Calculated properties

Task: estimate the r2SCAN+rVV10 result for Li3Ag3Sn [R3m].
Answer: formation enthalpy -0.20 eV per atom

Q: What does r2SCAN meta-GGA give for a layered perovskite Ti2Ca3O7(100) slab?
A: The ionisation energy is 4.63 eV.

Q: What does r2SCAN+rVV10 give for Cu3AsTe4 [I-42m]?
A: The formation enthalpy is -0.04 eV per atom.

Task: estimate the r2SCAN meta-GGA result for ZnRu2U [P4/mmm].
Answer: largest atomic magnetic moment 0.53 μB, μ0M 0.06 T, absolute DOS spin polarization at EF 53 % and energy of the lowest non-ferromagnetic order relative to the ferromagnetic state 9 meV per magnetic atom